DFT results

Mg substituting for Al at the (211) twin boundary in θ-CuAl2, 1.36 solute atoms per nm²; r2SCAN meta-GGA (remark: may include another fault beside the boundary); nearest-neighbor Mg-Cu distance (shortest) 2.60 angstrom; nearest-neighbor Mg-Al distance (shortest) 2.75 angstrom; net atomic charge of the Mg solute from Bader analysis 1.60 e; extra boundary-normal displacement of the grains compared with the clean boundary (positive = expansion) 0.04 angstrom
elementary step Al(CH3CH(CH2)CH3)2(EtCp)(ads) → Al(CH3CH(CH2)CH3)2(ads) + EtCp(ads) on NiAl(100) (Al termination); RPBE//rev-vdW-DF2 (remark: a bond is so stretched that an adsorbate may be little more than its pieces; an adsorbate's ring lies on the surface, and has nearly left its metal; the path may not begin at the reactant's pose; further bonds break past the saddle); intrinsic activation energy of the surface step, from the adsorbed reactant 0.54 eV